First-principles data

According to TASK, a neutral Mg vacancy in Mg2Si (Fm-3m) (24-atom cell) (remark: doubtful) has a total spin moment per cell of 0.207 Bohr magnetons and a largest on-site spin moment of 0.014 Bohr magnetons.
According to DFT-PBEsol, a neutral interstitial F atom (F_i) in Mg2SiGeO6 (Cm, No. 8) (30-atom host supercell) has a total spin moment per cell of 1 Bohr magnetons and a largest on-site spin moment of 0.258 Bohr magnetons.